DFT (r2SCAN) predicts that InZn2Pd (Cmcm, orthorhombic) has a calculated band gap of 0.00 eV. DFT (r2SCAN) gives Bi2Pt2Y7 (Imm2, orthorhombic) a calculated band gap of 0.00 eV.